Calculated properties

DFT-HSE06 gives the Ba(3d5/2) photoemission peak of CaAl2Si2-type BaMg₂As₂ a binding energy below the valence band edge of 775.28 eV.